First-principles data

With HSE06 ΔSCF on r2SCAN+rVV10 geometries, we obtain for a surface O atom (bonded to H and Si, and to Hf of the adsorbate; level with the adsorbate-free surface's top heavy atom) beside the adsorbed product of the step Hf-O-H* + Ti(OMe)4 → Hf-O-Ti(OMe)3* + MeOH (earlier: HfCl4 binds at O-H and loses Cl as HCl, then H2O replaces the grafted group's Cl with OH, releasing HCl (three times)) on α-cristobalite SiO$_2$(101) surface with 4.9 single silanol groups per nm² (at a coverage of 0.61/nm²) (remark: its lab check passed, but had no case like this; the product may have lower forms) an O 1s core-level binding energy (CLBE, from the surface's pre-adsorption vacuum level, aligned to one measured peak) of 539.40 eV and a XPS chemical shift of O 1s from the substrate component of 1.45 eV.
With LDA on r2SCAN+rVV10 geometries, we obtain for a short-circuited Al(111)/wurtzite Al$_{0.67}$Sc$_{0.33}$N(0001)/Al(111) capacitor (8 cation planes thick, ordered alloy with zigzag chains of the rarer cation, fcc Al strained to fit the film, abrupt single-domain model, with 1/3 O added for each outermost cation at its top interface, polarized away from the top interface) (remark: not checked against measurements; an electrode reconstructed; an electrode reconstructed in the reference capacitor) an electron barrier shift ΔΦ$_e$ at the upper interface (nonstoichiometric minus stoichiometric) of 0.78 eV.
With DFT (r2SCAN), we obtain for an O atom (bonded to 1 In, 1 Ga and 1 Zn; 3.46 Å from the defect) at interstitial H (charge -1; as H on metal; nearest metals Zn at 1.6 Å, Zn at 1.7 Å, In at 2.9 Å, In at 3.1 Å and Zn at 3.3 Å) in amorphous In-Ga-Zn-O (In:Ga:Zn = 2:1:3) (remark: such values missed their lab check; a learned potential made the glass; usually not the lowest form at this charge) a ¹⁷O C_Q of 4.10 MHz and an electric field gradient asymmetry parameter of 0.88.
With harmonic transition-state theory on r2SCAN+rVV10//rev-vdW-DF2, we obtain for the reaction NiCp(NO)* + O* → Ni(cyclo[CCHCHCHCH])(NO)* + OH* on Ni(111) (remark: the same calculation in rev-vdW-DF2 missed its lab check on barriers; a ligand is bound by another atom than usual) a log10 of the reverse rate constant in s⁻¹ at 300 °C, per site at unit coverages of 0.8.
With r2SCAN+rVV10, we obtain for a substrate-free ZrO$_2$ film with a thickness of 5 cation layers, cut parallel to the (111) plane of the polar Pca21 crystal (bulk P ∥ c, 1×2 cell, 1 × [OH⁻(ads) on the +P face, H⁺(ads) on the −P face] per 92 Å² cell) (remark: not checked against measurements) an average nearest-neighbour bond length in cation plane 1 starting from the polarisation's positive face of 2.138 angstrom, an average nearest-neighbour bond length in cation plane 2 starting from the polarisation's positive face of 2.144 angstrom, an average nearest-neighbour bond length in cation plane 3 starting from the polarisation's positive face of 2.146 angstrom, an average nearest-neighbour bond length in cation plane 4 starting from the polarisation's positive face of 2.145 angstrom and an average nearest-neighbour bond length in cation plane 5 starting from the polarisation's positive face of 2.125 angstrom.
Calculations on the reaction Sr(acac)* + F* + Hacac(g) → Sr(acac)2* + HF(g) at a top Sr atom (originally bonded to 7 F) on SrF2(111) (1.29 nm² cell) with ωB97M-V//r2SCAN+rVV10 (remark: not checked against measurements; crowded by its periodic images) yield a reaction energy of the ligand's uptake of 0.13 eV.
Calculations on a surface N atom (bonded to 2 H and Si, and to Ga of the adsorbate; donating an H bond to N; level with the adsorbate-free surface's top heavy atom) beside intact adsorbed GaMe3 on β-Si3N4(0001) with 6.0 NH2 and 6.0 NH per nm² (coverage 0.67 per nm²) with r2SCAN on r2SCAN+rVV10 geometries yield a ground-state Bader charge of N of -1.60 e and a Bader atomic charge q(N) in the core-hole final state, hole charge counted of -1.44 e.
With a collision-limit estimate on CCSD(T)//PBE0-D3(BJ), we obtain for the gas-phase reaction [InBr3]2 → 2 InBr3 (remark: not checked against measurements) a log10 k$_∞$ (s⁻¹), upper bound, 200 °C of 5.9, a log10 k$_∞$ (s⁻¹), upper bound, 300 °C of 8.2 and a log10 k$_∞$ (s⁻¹), upper bound, 400 °C of 9.8.